Computed values

Q: What does HSE06 on r2SCAN geometries give for a Ga atom (neighbours O at 1.83, 1.83, 1.84 and 1.87 Å; nearest metal Ga at 3.00 Å; 4.42 Å from the defect) at an O vacancy (charge +1; the missing O was bonded to 1 In and 2 Ga; nearest metals In at 1.2 Å, Ga at 2.6 Å, Ga at 3.1 Å, Ga at 3.3 Å and Zn at 3.4 Å) in amorphous In-Ga-Zn oxide (In:Ga:Zn = 1:4:1) (remark: not checked against measurements; a learned potential made the glass; this method's Ga and In couplings were 30 to 70% too small in two measured radicals; the isotropic part lacks core polarization; this form is never the stable one in HSE06)?
A: The Fermi contact term of the ⁶⁹Ga nucleus is 23.7 MHz, the gallium-69 principal hyperfine value of least magnitude is 22.7 MHz, the intermediate-magnitude ⁶⁹Ga A-tensor principal component is 23.0 MHz and the ⁶⁹Ga hyperfine coupling A_zz (largest-magnitude principal value) is 25.5 MHz.

Q: What does r2SCAN meta-GGA give for an In atom (with a share of the trapped electrons; neighbours O at 2.12, 2.17, 2.17, 2.33 and 2.47 Å; nearest metal In at 3.16 Å; 2.07 Å from the defect) at an O vacancy (charge 0; the missing O was bonded to 3 In and 1 Zn; nearest metals In at 1.7 Å, In at 2.1 Å, Zn at 2.3 Å, In at 2.4 Å and Zn at 3.3 Å) in a-InGaZnO (In:Ga:Zn = 4:1:1) (remark: not checked against measurements; a learned potential made the glass; it may ionize in a larger cell; with the core hole its sign may differ)?
A: The In 1s binding energy shift in the initial-state approximation, relative to the In mean in the pristine film is 0.51 eV and the In 1s binding energy shift in the initial-state approximation, relative to the same atom without the defect is 0.34 eV.

Q: What does rev-vdW-DF2 give for the reaction CH3C(CH2)(CH3)NH2* → CH3C(CH)(CH3)NH2* + H* on Cu(111) (remark: this method missed its lab check)?
A: The energy barrier for the surface reaction from the adsorbed initial state is 1.15 eV.

Q: What does r2SCAN+rVV10//rev-vdW-DF2 give for AlH₂(N(CH₃)₂)(ads) → AlH(N(CH₃)₂)(ads) + H(ads) on CoAl(110) (Al/Co-terminated) (remark: the same calculation in rev-vdW-DF2 missed its lab check; the slab's lower magnetic state isn't used)?
A: The energy barrier for the surface reaction from the adsorbed initial state is 0.02 eV and the energy of the activated complex relative to the reactant in the gas phase is -4.07 eV.